First-principles data

Compound; Space group; Theory; Result
K2Ga(CO3)(PO4); P2_1/m; HSE06; calculated bandgap energy 6.00 eV
Y2HfO5; Cmcm; Boltzmann equation in the hybrid HSE06; "wave-like tunneling fraction of κL at room temperature from the Boltzmann transport equation with HSE06 3.08 %; κL anisotropy (max/min) at room temperature from the HSE06 phonon BTE 1.58; lowest directional lattice thermal conductivity at room temperature from the Boltzmann transport equation with HSE06 8.10 W m⁻¹ K⁻¹; HSE06 average phonon linewidth-to-frequency ratio at room temperature 1.6 %; average lattice thermal conductivity at room temperature (HSE06) 10.96 W m⁻¹ K⁻¹"